Computed values

Calculations on monoclinic Ta₄N [P2₁/c] with r2SCAN yield a volume of 15.5 Å³/atom.

Calculations on Rh2PdPtIn2Sb2 [P2/m] with r2SCAN+rVV10 yield a volume of 19.4 Å³/atom.